{"compound": "Ge₇Sn₅", "space_group": "No. 3", "method": "r2SCAN meta-GGA", "density of states within about 0.4 eV of the Fermi level [states/eV per atom]": 0.058}
{"compound": "GeInMg₂Sr", "space_group": "No. 107", "system": "Ca_Mg center, 1 in 10", "method": "DFT (PBEsol)", "density of states within about 0.4 eV of the Fermi level [states/eV per atom]": 0.346}
{"compound": "Sr2Cu4GeAs3", "space_group": "P-4m2", "system": "neutral Cu vacancy (site 3 of 3), 30-atom cell", "method": "DFT (PBEsol)", "density of states within about 0.4 eV of the Fermi level [states/eV per atom]": 0.334}
{"compound": "Ti2AlSn", "space_group": "P4/mmm", "system": "neutral C interstitial, 32-atom cell", "method": "r2SCAN-L", "density of states within about 0.4 eV of the Fermi level [states/eV per atom]": 0.722}
{"compound": "La2CoGe2", "space_group": "C2/m", "system": "Y substituting for La (11-fold site), 1 in 12", "method": "HSE06 hybrid DFT", "density of states within about 0.4 eV of the Fermi level [states/eV per atom]": 0.460}
{"compound": "VZrCN", "space_group": "R-3m", "system": "neutral C vacancy, 32-atom cell", "method": "HSE06 hybrid DFT", "remark": "doubtful: the average over energy may be far from the value at the Fermi level itself, and can even change the other way", "density of states within about 0.4 eV of the Fermi level [states/eV per atom]": 0.314}
{"compound": "Al₁₁Co", "space_group": "No. 164", "method": "optB86b-vdW", "density of states within about 0.4 eV of the Fermi level [states/eV per atom]": 0.482, "spin polarisation near the Fermi level [%]": -7.97, "largest spin moment on one atom [μB]": 0.547}
{"compound": "AsNbSc", "space_group": "No. 129", "system": "Ta_Nb center, 1 in 8", "method": "mBEEF", "density of states within about 0.4 eV of the Fermi level [states/eV per atom]": 0.613}